DFT results

compound & symmetry & case & functional & remark & result \\
\hline
one N atom on an unsupported h-BN monolayer with a 21.8° misorientation tilt boundary of five- and seven-membered rings bearing B–B bonds & - & the relaxed defect's two sides differ, and one is called the upper & RPBE-D3(0) on r²SCAN+rVV10 geometries & barely checked against measurements & E(host) + E(free atom) − E(host + atom) at the lowest-energy site 4.54 eV; adsorption energy referenced to ½ N2, at the deepest site 0.49 eV; deepest-site energy with respect to the adsorbed atom on the undefected layer -4.13 eV \\
Mo & Im-3m & interstitial-substitutional C-Cl pair (Cl on the Mo site), 108-site supercell & RPBE on rescaled r²SCAN geometries & not checked against measurements; the interaction reaches far, so further shells and periodic images may matter & binding energy of the lowest-energy configuration found (positive = attractive) 0.708 eV \\
Cu & Fm-3m & substitutional Mo-Mo pair on Cu sites, 108-site supercell, 3.65 Å apart, on lattice sites 3.57 Å apart, sharing 4 host neighbours & RPBE on rescaled r²SCAN geometries & the same calculation in r2SCAN missed its lab check on indium's pairs in Cu and Ag; the interaction reaches far, so further shells and periodic images may matter & binding energy (positive for attraction) 0.150 eV \\
Rh & Fm-3m & Ru_Rh-O_i pair, 108-site supercell & PBEsol on rescaled r²SCAN geometries & not checked against measurements & binding energy of the lowest-energy configuration found (positive = attractive) 0.139 eV \\
one N atom on free-standing graphene with a Stone-Wales defect & - & - & RPBE-D3(0) on r²SCAN+rVV10 geometries & barely checked against measurements & E(host) + E(free atom) − E(host + atom) at the lowest-energy site 3.33 eV \\
intermetallic CuAl2 & I4/mcm & Ru_Cu-O_i pair, θ phase structure, 96-site supercell & RPBE on rescaled r²SCAN geometries & not checked against measurements & binding energy of the lowest-energy configuration found (positive = attractive) 0.123 eV \\
Ru & P63/mmc & defect pair of interstitial nitrogen and off-center fluorine substituting for ruthenium, 96-site supercell, 3.54 Å apart, sharing no host neighbours, F beside 3 Ru, N beside 6 Ru & PBEsol on rescaled r²SCAN geometries & not checked against measurements; may include binding to the vacancy beside F; the interaction reaches far, so further shells and periodic images may matter & binding energy (positive for attraction) 0.384 eV \\
one Pt atom on free-standing pristine monolayer 1H-MoS2, at 6% biaxial tension & - & - & RPBE on r²SCAN+rVV10 geometries & the same calculation in r2SCAN+rVV10 missed its lab check & −ΔE_ads at the most stable site, relative to the free atom 2.56 eV; energy at the penetration transition state, referenced to the free atom -0.98 eV \\
atomic oxygen (one atom) on free-standing pristine ML 1H-WSe2 & - & - & r²SCAN+rVV10 & barely checked against measurements; a lower site may be missing & E(host) + E(free atom) − E(host + atom) at the lowest-energy site 3.08 eV; adsorption energy referenced to ½ O2, at the deepest site -0.28 eV \\
one Ti atom on free-standing pristine monolayer 1H-WSe2, at 2% biaxial tension & - & - & RPBE on r²SCAN+rVV10 geometries & the same calculation in r2SCAN+rVV10 missed its lab check; at its deepest site the atom has taken the place of one W, which it pushed off & −ΔE_ads at the most stable site, relative to the free atom 2.21 eV \\
Ir & Fm-3m & Mn_Ir-C_i pair, 108-site supercell & RPBE on rescaled r²SCAN geometries & not checked against measurements; the functionals find different magnetic states & binding energy of the lowest-energy configuration found (positive = attractive) 0.301 eV \\
Co & Fm-3m & interstitial C paired with interstitial N, 108-site supercell, 4.32 Å apart, sharing no host neighbours, C beside 6 Co, N beside 6 Co & DFT-r2SCAN & not checked against measurements; r2SCAN overstates cobalt's moment & binding energy (positive for attraction) 0.049 eV \\
graphene (free-standing) with a six-atom, single-ring hole whose 6 rim atoms each bear one H, plus one C atom & - & - & HSE06-D3(BJ) on r²SCAN+rVV10 geometries & barely checked against measurements; a lower site may be missing; a lower state that displaces an atom of the sheet isn't counted & E(host) + E(free atom) − E(host + atom) at the lowest-energy site 3.55 eV; deepest-site energy with respect to the adsorbed atom on the undefected layer -2.58 eV \\
RuAl & Pm-3m & Ti-H pair (Ti on Al's site and interstitial H), CsCl type structure, 108-site supercell & PBEsol on rescaled r²SCAN geometries & not checked against measurements & binding energy of the lowest-energy configuration found (positive = attractive) 0.145 eV \\
one In atom on free-standing pristine monolayer 1H-MoS2, at 2% biaxial tension & - & - & RPBE on r²SCAN+rVV10 geometries & the same calculation in r2SCAN+rVV10 missed its lab check & −ΔE_ads at the most stable site, relative to the free atom 0.98 eV; energy at the penetration transition state, referenced to the free atom 4.96 eV \\
one P atom on free-standing pristine monolayer 1H-WSe2 & - & - & HSE06-D3(BJ) on r²SCAN+rVV10 geometries & barely checked against measurements; a lower state that displaces an atom of the sheet isn't counted & E(host) + E(free atom) − E(host + atom) at the lowest-energy site 0.52 eV \\
Ag & Fm-3m & substitutional In-Ni pair (both on Ag sites), 108-site supercell, 4.12 Å apart, on lattice sites 4.11 Å apart, sharing 4 host neighbours & PBEsol on rescaled r²SCAN geometries & the same calculation in r2SCAN missed its lab check on indium's pairs in Cu and Ag; may not be converged with the k-mesh & binding energy (positive for attraction) -0.019 eV \\
one Cs atom on a free-standing GaS monolayer missing one S atom from its upper face & - & - & r²SCAN+rVV10 & this method missed its lab check & −ΔE_ads at the most stable site, relative to the free atom 2.58 eV; energy at the penetration transition state, referenced to the free atom 2.74 eV; ΔE at the most stable site vs. bulk Cs -1.80 eV; transition-state energy for passing through the sheet, relative to bulk Cs 3.52 eV; energy of the most strongly bound site measured from the adatom state on the pristine sheet -1.10 eV; energy of the penetration transition state referenced to the adatom on the pristine sheet 4.22 eV \\
Al & Fm-3m & Mn-Ti pair (Mn on Al's site and Ti on Al's site), 108-site supercell, 2.89 Å apart, on lattice sites 2.82 Å apart, sharing 4 host neighbours, antiparallel moments & PBEsol on rescaled r²SCAN geometries & the same calculation in r2SCAN missed its lab check on indium's pairs in Cu and Ag & binding energy (positive for attraction) -0.088 eV \\
one P atom on freestanding h-BN monolayer with a 4-atom nanopore (one N and its 3 nearest neighbours missing) & - & - & rev-vdW-DF2 on r²SCAN+rVV10 geometries & barely checked against measurements & E(host) + E(free atom) − E(host + atom) at the lowest-energy site 7.51 eV \\
one Zr atom on free-standing monolayer 1H-MoS2 with O substituting both S atoms of one column & - & - & r²SCAN+rVV10 & this method missed its lab check; a lower state that displaces an atom of the sheet isn't counted & −ΔE_ads at the most stable site, relative to the free atom 4.11 eV; ΔE at the most stable site vs. bulk Zr 1.85 eV; energy of the most strongly bound site measured from the adatom state on the pristine sheet -1.15 eV \\
one Re atom on free-standing monolayer 1H-WSe2 with O in place of one Se of the upper face & - & - & r²SCAN+rVV10 & this method missed its lab check; a lower state that displaces an atom of the sheet isn't counted & −ΔE_ads at the most stable site, relative to the free atom 2.64 eV; ΔE at the most stable site vs. bulk Re 5.32 eV; energy of the most strongly bound site measured from the adatom state on the pristine sheet -1.81 eV \\
h-BN monolayer (free-standing) with a four-atom hole from one N and its three neighbours, 6 rim atoms each holding one H, plus one B atom & - & - & HSE06-D3(BJ) on r²SCAN+rVV10 geometries & barely checked against measurements; a lower state that displaces an atom of the sheet isn't counted & E(host) + E(free atom) − E(host + atom) at the lowest-energy site 2.42 eV; deepest-site energy with respect to the adsorbed atom on the undefected layer -1.82 eV \\
intermetallic NiAl & Pm-3m & C-O pair (both atoms off-center substitutionals on Ni sites), CsCl type structure, 108-site supercell & PBEsol on rescaled r²SCAN geometries & not checked against measurements; the lone C has another site of nearly the same energy; may include binding to the vacancies beside the guests; the two sharing one site, which wasn't tried, may be lower & binding energy of the lowest-energy configuration found (positive = attractive) 1.206 eV \\
single Re atom on free-standing monolayer 1H-WS2 with a V_WS6 vacancy complex (one W and its six S neighbours missing) & - & - & RPBE on r²SCAN+rVV10 geometries & the same calculation in r2SCAN+rVV10 missed its lab check; the empty opening is metastable & −ΔE_ads at the most stable site, relative to the free atom 7.95 eV; energy of the most strongly bound site measured from the adatom state on the pristine sheet -7.51 eV \\
one cadmium atom on an unsupported 1T-phase PtS2 monolayer with one sulfur vacancy on the upper side & - & - & RPBE on r²SCAN+rVV10 geometries & the same calculation in r2SCAN+rVV10 missed its lab check & −ΔE_ads at the most stable site, relative to the free atom -0.20 eV; energy at the penetration transition state, referenced to the free atom 2.22 eV; energy of the most strongly bound site measured from the adatom state on the pristine sheet -0.19 eV; energy of the penetration transition state referenced to the adatom on the pristine sheet 1.84 eV \\
single scandium adatom on suspended monolayer MoTe2 (1H polytype) without defects & - & - & RPBE on r²SCAN+rVV10 geometries & the same calculation in r2SCAN+rVV10 missed its lab check; at its deepest site the atom has taken the place of one Mo, which it pushed off & −ΔE_ads at the most stable site, relative to the free atom 2.73 eV \\
lone zinc adatom on suspended monolayer 1H-WSe2 with one oxygen dopant replacing an Se atom of the upper face & - & - & rev-vdW-DF2 on r²SCAN+rVV10 geometries & the same calculation in r2SCAN+rVV10 missed its lab check & −ΔE_ads at the most stable site, relative to the free atom 0.27 eV; energy at the penetration transition state, referenced to the free atom 4.29 eV; energy of the most strongly bound site measured from the adatom state on the pristine sheet -0.12 eV; energy of the penetration transition state referenced to the adatom on the pristine sheet 4.44 eV \\
one Cd atom on a free-standing InSe monolayer missing one Se atom from its upper face & - & - & RPBE on r²SCAN+rVV10 geometries & the same calculation in r2SCAN+rVV10 missed its lab check; a lower state that displaces an atom of the sheet isn't counted & −ΔE_ads at the most stable site, relative to the free atom -0.08 eV; energy of the most strongly bound site measured from the adatom state on the pristine sheet -0.10 eV \\
one Si atom on free-standing graphene with a divacancy rebuilt as three pentagons and three heptagons & - & - & rev-vdW-DF2 on r²SCAN+rVV10 geometries & barely checked against measurements & E(host) + E(free atom) − E(host + atom) at the lowest-energy site 3.14 eV; deepest-site energy with respect to the adsorbed atom on the undefected layer -2.46 eV \\
one Pb atom on free-standing monolayer 1T-PtSe2 with one Se vacancy in the upper face & - & - & r²SCAN+rVV10 & this method missed its lab check; may not be converged & −ΔE_ads at the most stable site, relative to the free atom 3.90 eV; energy at the penetration transition state, referenced to the free atom -0.96 eV; ΔE at the most stable site vs. bulk Pb -0.79 eV; transition-state energy for passing through the sheet, relative to bulk Pb 2.15 eV; energy of the most strongly bound site measured from the adatom state on the pristine sheet -2.36 eV; energy of the penetration transition state referenced to the adatom on the pristine sheet 0.58 eV \\
1H-MoS2 monolayer (free-standing) with one upper-face S replaced by O, plus one Br atom & - & - & RPBE-D3(0) on r²SCAN+rVV10 geometries & barely checked against measurements & E(host) + E(free atom) − E(host + atom) at the lowest-energy site 0.72 eV; adsorption energy referenced to ½ Br2, at the deepest site 0.40 eV; deepest-site energy with respect to the adsorbed atom on the undefected layer 0.00 eV \\